Formula; Space group; System; Theory; Remark; 295 K resistivity of a 5 nm-thick film [μΩ cm]; 295 K resistivity of a 10 nm-thick film [μΩ cm]; 295 K resistivity of a 20 nm-thick film [μΩ cm]
hexagonal LuCd2; No. 191; (0001)-oriented single crystal, current direction [11-20], completely diffuse boundary scattering at the surfaces; PBEsol + a Boltzmann size-effect model; "not checked against measurements; its bulk resistivity comes from a calculation that missed its lab check; the phonons aren't converged; the lattice has imaginary phonons at 295 K in one or more functionals"; 27.6; 22.7; 20.1